Relaxed structures from a DFT study of the step SiMe3(NMe2) → SiMe3* + NMe2* on bare Mo(110)

They can include metastable forms, forms that only their symmetry keeps from distorting, and reference structures, such as a clean host or a free molecule. Many lattices were held, and may come from another functional. Learned potentials proposed many of the starting structures, and made any amorphous part.

A slab (5 C, 15 H, 64 Mo, 1 N and 1 Si atoms), relaxed in r2SCAN+rVV10 with the first 32 atoms held:
86
Lattice="10.8912 0 0 -3.6304 10.2683 0 0 0 21" pbc="T T F"
Mo 0.908 1.284 4.75
Mo 3.63 1.284 4.75
Mo 6.353 1.284 4.75
Mo 9.076 1.284 4.75
Mo 0 3.851 4.75
Mo 2.723 3.851 4.75
Mo 5.446 3.851 4.75
Mo 8.168 3.851 4.75
Mo -0.908 6.418 4.75
Mo 1.815 6.418 4.75
Mo 4.538 6.418 4.75
Mo 7.261 6.418 4.75
Mo -1.815 8.985 4.75
Mo 0.908 8.985 4.75
Mo 3.63 8.985 4.75
Mo 6.353 8.985 4.75
Mo 0 0 6.973
Mo 2.723 0 6.973
Mo 5.446 0 6.973
Mo 8.168 0 6.973
Mo -0.908 2.567 6.973
Mo 1.815 2.567 6.973
Mo 4.538 2.567 6.973
Mo 7.261 2.567 6.973
Mo -1.815 5.134 6.973
Mo 0.908 5.134 6.973
Mo 3.63 5.134 6.973
Mo 6.353 5.134 6.973
Mo -2.723 7.701 6.973
Mo 0 7.701 6.973
Mo 2.723 7.701 6.973
Mo 5.446 7.701 6.973
Mo 0.907 1.283 9.209
Mo 3.637 1.271 9.187
Mo 6.349 1.288 9.202
Mo 9.076 1.282 9.198
Mo 2.74 3.84 9.216
Mo -0.003 3.855 9.196
Mo 5.432 3.855 9.204
Mo 8.167 3.851 9.187
Mo -0.912 6.42 9.201
Mo 1.828 6.417 9.207
Mo 4.526 6.438 9.206
Mo 7.267 6.413 9.194
Mo -1.812 8.98 9.197
Mo 0.915 8.971 9.202
Mo 3.621 8.992 9.206
Mo 6.346 8.994 9.218
Mo 5.429 0.03 11.333
Mo 1.783 2.546 11.291
Mo 7.271 2.576 11.298
Mo 9.969 2.581 11.312
Mo -1.804 5.134 11.324
Mo 0.882 5.134 11.304
Mo 6.39 5.147 11.292
Mo -2.71 7.715 11.332
Mo -0.017 7.709 11.315
Mo 5.468 7.697 11.281
Mo -3.61 10.249 11.306
Mo -0.886 10.256 11.318
Mo 8.161 0.022 11.445
Mo 4.581 2.599 11.423
Mo 3.593 5.084 11.387
Mo 2.733 7.667 11.441
N 4.101 3.867 13.169
H 9.114 0.158 13.341
H 2.92 6.755 13.362
H 2.134 3.076 13.522
H 6.081 4.657 13.486
Si 2.953 9.462 13.542
C 5.188 4.318 14.043
C 3.012 3.461 14.068
C 2.877 7.62 14.084
C 4.688 10.095 14.068
H 1.948 7.459 14.637
H 5.193 9.309 14.638
H 8.18 0.71 14.698
H 5.458 1.121 14.67
H 5.544 3.506 14.695
H 2.647 4.312 14.663
H 4.86 5.153 14.679
H 3.736 7.434 14.738
H 0.767 9.971 14.668
C 5.431 0.035 14.794
H 3.346 2.67 14.754
H 2.128 10.06 15.813

A slab (5 C, 15 H, 64 Mo, 1 N and 1 Si atoms), relaxed in rev-vdW-DF2 with the first 32 atoms held:
86
Lattice="10.8912 0 0 -3.6304 10.2683 0 0 0 21" pbc="T T F"
Mo 0.908 1.284 4.75
Mo 3.63 1.284 4.75
Mo 6.353 1.284 4.75
Mo 9.076 1.284 4.75
Mo 0 3.851 4.75
Mo 2.723 3.851 4.75
Mo 5.446 3.851 4.75
Mo 8.168 3.851 4.75
Mo -0.908 6.418 4.75
Mo 1.815 6.418 4.75
Mo 4.538 6.418 4.75
Mo 7.261 6.418 4.75
Mo -1.815 8.985 4.75
Mo 0.908 8.985 4.75
Mo 3.63 8.985 4.75
Mo 6.353 8.985 4.75
Mo 0 0 6.973
Mo 2.723 0 6.973
Mo 5.446 0 6.973
Mo 8.168 0 6.973
Mo -0.908 2.567 6.973
Mo 1.815 2.567 6.973
Mo 4.538 2.567 6.973
Mo 7.261 2.567 6.973
Mo -1.815 5.134 6.973
Mo 0.908 5.134 6.973
Mo 3.63 5.134 6.973
Mo 6.353 5.134 6.973
Mo -2.723 7.701 6.973
Mo 0 7.701 6.973
Mo 2.723 7.701 6.973
Mo 5.446 7.701 6.973
Mo 0.907 1.284 9.203
Mo 3.637 1.273 9.182
Mo 6.348 1.289 9.196
Mo 9.076 1.279 9.194
Mo 2.74 3.84 9.211
Mo -0.003 3.854 9.191
Mo 5.431 3.855 9.201
Mo 8.169 3.852 9.183
Mo -0.911 6.42 9.196
Mo 1.831 6.417 9.203
Mo 4.525 6.436 9.201
Mo 7.267 6.414 9.19
Mo -1.813 8.98 9.193
Mo 0.914 8.971 9.197
Mo 3.621 8.992 9.203
Mo 6.346 8.994 9.212
Mo 5.423 0.034 11.323
Mo 1.785 2.544 11.283
Mo 7.272 2.575 11.294
Mo 9.968 2.581 11.308
Mo -1.802 5.135 11.321
Mo 0.883 5.134 11.3
Mo 6.389 5.149 11.284
Mo -2.71 7.714 11.327
Mo -0.015 7.707 11.31
Mo 5.466 7.698 11.276
Mo -3.61 10.25 11.3
Mo -0.887 10.256 11.313
Mo 8.161 0.021 11.438
Mo 4.586 2.598 11.419
Mo 3.59 5.084 11.382
Mo 2.733 7.668 11.434
N 4.096 3.865 13.167
H 9.119 0.166 13.332
H 2.913 6.743 13.342
H 2.118 3.066 13.506
H 6.081 4.667 13.481
Si 2.937 9.471 13.537
C 5.186 4.317 14.045
C 3.002 3.449 14.063
C 2.872 7.615 14.07
C 4.681 10.11 14.064
H 1.94 7.448 14.634
H 5.184 9.319 14.645
H 8.171 0.737 14.692
H 5.444 1.126 14.704
H 3.336 2.645 14.748
H 5.551 3.496 14.695
H 2.632 4.302 14.67
H 4.853 5.154 14.693
H 3.744 7.431 14.723
H 0.742 9.967 14.681
C 5.414 0.031 14.813
H 2.116 10.035 15.835

A slab (5 C, 15 H, 64 Mo, 1 N and 1 Si atoms), relaxed in PBEsol with the first 32 atoms held:
86
Lattice="10.8912 0 0 -3.6304 10.2683 0 0 0 21" pbc="T T F"
Mo 0.908 1.284 4.75
Mo 3.63 1.284 4.75
Mo 6.353 1.284 4.75
Mo 9.076 1.284 4.75
Mo 0 3.851 4.75
Mo 2.723 3.851 4.75
Mo 5.446 3.851 4.75
Mo 8.168 3.851 4.75
Mo -0.908 6.418 4.75
Mo 1.815 6.418 4.75
Mo 4.538 6.418 4.75
Mo 7.261 6.418 4.75
Mo -1.815 8.985 4.75
Mo 0.908 8.985 4.75
Mo 3.63 8.985 4.75
Mo 6.353 8.985 4.75
Mo 0 0 6.973
Mo 2.723 0 6.973
Mo 5.446 0 6.973
Mo 8.168 0 6.973
Mo -0.908 2.567 6.973
Mo 1.815 2.567 6.973
Mo 4.538 2.567 6.973
Mo 7.261 2.567 6.973
Mo -1.815 5.134 6.973
Mo 0.908 5.134 6.973
Mo 3.63 5.134 6.973
Mo 6.353 5.134 6.973
Mo -2.723 7.701 6.973
Mo 0 7.701 6.973
Mo 2.723 7.701 6.973
Mo 5.446 7.701 6.973
Mo 0.908 1.283 9.18
Mo 3.636 1.272 9.157
Mo 6.351 1.288 9.174
Mo 9.076 1.283 9.169
Mo 2.738 3.839 9.186
Mo -0.003 3.854 9.168
Mo 5.433 3.856 9.175
Mo 8.168 3.853 9.161
Mo -0.911 6.419 9.173
Mo 1.827 6.416 9.177
Mo 4.525 6.438 9.179
Mo 7.266 6.415 9.167
Mo -1.812 8.98 9.169
Mo 0.916 8.97 9.175
Mo 3.621 8.992 9.174
Mo 6.344 8.995 9.191
Mo 1.787 2.545 11.236
Mo 7.273 2.575 11.244
Mo 0.881 5.133 11.248
Mo 6.388 5.147 11.236
Mo 5.466 7.701 11.224
Mo -3.608 10.251 11.247
Mo 5.421 0.036 11.27
Mo 9.968 2.582 11.255
Mo -1.803 5.136 11.266
Mo 3.589 5.081 11.324
Mo -2.71 7.714 11.271
Mo -0.016 7.706 11.258
Mo -0.888 10.254 11.258
Mo 8.162 0.025 11.393
Mo 4.585 2.6 11.355
Mo 2.729 7.667 11.39
N 4.097 3.859 13.081
H 9.154 0.181 13.199
H 2.911 6.708 13.21
H 2.107 3.096 13.41
H 6.1 4.614 13.386
Si 2.966 9.454 13.439
C 2.909 7.598 13.94
C 4.713 10.088 13.931
C 3.012 3.442 13.969
C 5.184 4.299 13.952
H 1.997 7.433 14.537
H 5.234 9.287 14.482
H 8.209 0.699 14.584
H 5.487 1.094 14.626
H 3.334 2.613 14.632
H 5.532 3.48 14.617
H 2.658 4.286 14.601
H 4.869 5.154 14.587
H 3.804 7.398 14.555
H 0.793 9.927 14.61
C 1.834 10.265 14.736
H 2.18 9.999 15.752
